[rev-vdW-DF2] reaction SiCH3* + H* → CH4* + Si* on Ni/Si-terminated NiSi(010) (axes b < a < c): breaking C-Si bond distance at the TS = 2.19 Å, C-H bond length in the transition state (forming bond) = 1.40 Å, ν‡ (magnitude of the imaginary frequency, fixed slab) = 1220 cm^-1, Bader charge on the adsorbate in the transition state (net) = 0.23 e, change in forward activation energy on including zero-point energy = -0.05 eV